Formula	Case	Method	Remark	Diffusion barrier [eV]
one additional S atom incorporated in an amorphous Ti35Si22N43 matrix	mean over cells, without zero-point energy	r2SCAN meta-GGA	not checked against measurements; a site's energy may be too low, if the glass itself settled; a most stable site has a host atom moved to another place, and a lower one may have been missed; the glass itself settled at a site, which makes this unsure; the glass itself settled at a saddle, which makes this unsure; for H in metallic glasses such barriers are mostly above the measured ones; a learned potential made the glass	3.53
one additional O atom incorporated in an amorphous Ru50Zr50 matrix	mean over cells, without zero-point energy	PBEsol on rescaled r2SCAN geometries	not checked against measurements; a most stable site has a host atom moved to another place, and a lower one may have been missed; for H in metallic glasses such barriers are mostly above the measured ones; a learned potential made the glass	2.06
one additional Ar atom incorporated in an amorphous Ti35Si22N43 matrix	mean over cells, without zero-point energy	RPBE on rescaled r2SCAN geometries	not checked against measurements; a most stable site has a host atom moved to another place, and a lower one may have been missed; leaves out a cell with no converged saddle; for H in metallic glasses such barriers are mostly above the measured ones; a learned potential made the glass	4.16